Simulation summary

Crystal  Space group  Method  Result
CrMoAs22Te12Se24  P1, no. 1  HSE  calculated band-gap energy 1.06 eV
rock-salt TaC  Fm-3m, no. 225  r²SCAN  net magnetic moment μ 0.00 μ_B/atom
Ca2MgHg3O6  P6_3/mcm, no. 193  r²SCAN  average surface energy of the equilibrium crystal shape 0.70 J m-2; flatness of the Wulff construction 1; elongation of the Wulff shape 3; degree of sphericity of the equilibrium crystal habit 0.81; energy of formation of a 5 nm nanocrystal -1.726 eV per atom
SrTh2N3F  R-3m  r2SCAN+rVV10  incompressibility 130 GPa